[r2SCAN+rVV10] slab model of the tetragonal ZrO₂ (101) surface (P42/nmc, free-standing, 6 cation layers), indexed on a 3.6 × 3.6 × 5.2 Å cell, bare, doped with 1 Al for Zr and 1 F for O per 45 Å² cell, dopants in the middle layers (remark: not checked against measurements; the k-mesh can miss a band edge): ionization potential (IP) at the face with the higher vacuum level = 7.14 eV, ionization potential (IP) at the face with the lower vacuum level = 7.11 eV, electron affinity (E_vac − E_C), higher-E_vac face = 2.91 eV, electron affinity χ at the face with the lower vacuum level = 2.87 eV, calculated E_g (counting any surface states) = 4.23 eV
[DFT-PBEsol] H-passivated 4H-SiC(0001) with one H per top-layer Si atom, band of the skeletal bend at N bonded to two C and Hf (mixed with the skeletal bend at Hf bonded to three N and Si; torsion of CH3 bonded to N; 2 modes per cell) at the reacting site after the step Si-H* + Hf(NMe2)4 → Si-Hf(NMe2)3* + HNMe2, 1.0 nm² cell (remark: not checked against measurements; the product may have lower forms; less sure, as it couples to atoms that were held): infrared intensity per cell for polarization perpendicular to the surface = 0.0 km/mol